Computed values

According to HSE06 on r²SCAN+rVV10 geometries, 6-layer WSe2 in AbA CaC BcB CaC AbA BcB stacking (anion positions in capital letters, lowest atomic plane first) (remark: not checked against measurements) has a fraction of the VBM state localized on layer 6 from the bottom of 12 %, an EC − E_vac,top at 0.56 of the Γ→K path of -3.707 eV, a projected weight of the lowest-energy conduction band state on layer 1 from the bottom of 5 %, a projected weight of the lowest-energy conduction band state on layer 2 from the bottom of 21 %, a projected weight of the lowest-energy conduction band state on layer 3 from the bottom of 38 % and a projected weight of the lowest-energy conduction band state on layer 4 from the bottom of 25 %.